Computed values

Compound  Symmetry  Functional  Remark  Result
CuGeIn$_2$O$_6$  Pbca  r2SCAN  -  magnetic moment per atom 0.00 μ_B/atom
AsF$_5$ (arsenic pentafluoride)  R32  derived from diffusion Monte Carlo on cohesion (with LDA's fixed nodes) and from the RPA on formation and cohesion (on r2SCAN's orbitals)  -  RPA underbinding in the cohesive energy 0.27 eV/atom
HfMgSe$_3$  R$\bar{3}$  r2SCAN+rVV10  -  formation energy from the elements -1.46 eV/atom
N$_3$ScTiV  P3m1  r2SCAN  -  calculated band gap E$_g$ 0.00 eV
Be$_3$Si$_3$Th$_5$  Amm2  r2SCAN  -  magnetic moment per atom 0.00 μ_B/atom
Er$_2$O$_{36}$Ru$_{12}$Sr$_3$  P$\bar{3}$m1  r2SCAN  -  ρ$_{calc}$ 5.68 g/cm³; decomposition energy ΔE$_d$ (compound minus competing phases) 24 meV per atom
Fe3MoO6  Ia-3  HSE06  the magnetic order is undecided  largest atomic magnetic moment 3.98 μ_B; magnetisation μ$_{0M}$ 0.22 T
BaK$_2$Te$_2$  P4/nmm  the RPA on formation and cohesion (on r2SCAN's orbitals)  -  RPA formation energy -1.49 eV/atom